Computed values

transition-state theory on optB88-vdW//r2SCAN+rVV10 predicts that the reaction Ge-H* + AsH3 → Ge-AsH2* + H2 on Si0.5Ge0.5(100)-(2×1), with one H on each dimer atom (1.22 nm² cell, gas at 10 Pa) (remark: r2SCAN+rVV10 missed its lab check on sticking probabilities; one random arrangement of the alloy; with estimated vibrations) has a log10 of the net rate per site in s⁻¹, ignoring competing reactions (150 °C) of -15.2, a log10 of the net rate per site in s⁻¹, ignoring competing reactions (250 °C) of -12.0, a log10 of the net rate per site in s⁻¹, ignoring competing reactions (350 °C) of -9.7 and a log10 of the net rate per site in s⁻¹, ignoring competing reactions (450 °C) of -8.1.
r2SCAN predicts that 3C-SiC:Sb (F-43m, 0.926% of C sites, [Sb] = 4.5×10²⁰ cm⁻³) (periodic array of neutral dopants, at the undoped r2SCAN lattice, no spin-orbit coupling) (remark: not checked against measurements) has a shift on doping of the lowest level into which the conduction band edge splits of -0.175 eV, a spectral weight of the lowest level into which the conduction band edge splits of 32 %, a shift on doping of the second-lowest level into which the conduction band edge splits of 0.017 eV and a spectral weight of the second-lowest level into which the conduction band edge splits of 66 %.
transition-state theory on CCSD(T)//PBE0-D3(BJ) with Lindemann falloff predicts that the gas-phase reaction SiHF3 → SiF2 + HF (remark: the same calculation in ωB97M-V missed its lab check on main-group rates) has a log10 of the rate constant in s⁻¹ (300 °C, in 100 Pa of N2) of -20.2.
HSE06-D3(BJ) on r2SCAN+rVV10 geometries predicts that a 5-layer stack of BN in Ab Bc Ab Ba Ac stacking (sites lettered from the bottom, anions in capitals) (remark: not checked against measurements) has an electrostatic potential step (vacuum above minus below) of 109.5 mV and an out-of-plane 2D polarization (positive upward) of 0.970 pC/m.